According to EV93, the Hf-Ti-Rh-In compound HfTiRh6In4 (Amm2, #38) has a computed Eg of 0.0 eV.
According to r²SCAN+D3(BJ), ordered TiS1.5Te0.5 (P3m1, #156) (pressurized to 6 GPa) has a density of states within about 0.2 eV of the Fermi energy of 0.311 states/eV per atom.